Computed values

Formula & Symmetry & Case & Theory & Remark & Result \\
\hline
fluorinated monoclinic HfO2(001), with 7.6 bridging F per nm² & - & O atom (bonded to Ru, and to Hf of the surface) of intact adsorbed RuO4, coverage 0.95 per nm² & HSE06 ΔSCF on r²SCAN+rVV10 geometries & not checked against measurements; one of several forms of this termination; the surface is metastable, as it has a lower form; less sure, as electrons probably drifted into a level that the hole pulls down & E$_B$(O 1s) − E$_B$(O 1s, O bonded to Ru in RuO$_4$ gas) -0.94 eV \\
amorphous In-Zn-O with In:Zn = 1:2 & - & O atom (neighbours Zn at 1.96 Å (which has 4 O), In at 2.15 Å (5 O), In at 2.15 Å (4 O), Zn at 2.21 Å (5 O); 2.2 Å from the defect) at an O vacancy (charge +2; the missing O was bonded to 1 In and 3 Zn; nearest metals Zn at 2.0 Å, Zn at 2.1 Å, Zn at 2.5 Å, In at 2.8 Å and In at 2.9 Å) & HSE06 ΔSCF on r²SCAN geometries & not checked against measurements; a learned potential made the glass; includes a lasting rearrangement of the glass; without the cell's charged background, about 0.2 eV higher per unit of positive charge & O 1s binding energy relative to the average for oxygen in the defect-free film 0.43 eV \\
beta-Ga$_2$O$_3$ & C2/m & Zr$_{\mathrm{Ga}}$–Be$_{\mathrm{Ga}}$ complex, charge 0, on the Ga site with 4 O at 1.84 to 1.87 Å and the Ga site with 6 O at 1.94 to 2.08 Å, atom: O with 1 Be at 1.74 Å, 1 Ga at 1.97 Å and 1 Zr at 1.97 Å, 1.7 Å from the defect & PBEsol ΔSCF on r²SCAN geometries & such values missed their lab check & O 1s binding energy shift with respect to the corresponding site in the pristine bulk -0.28 eV; O 1s core-level shift with respect to the site-averaged pristine bulk value -0.50 eV \\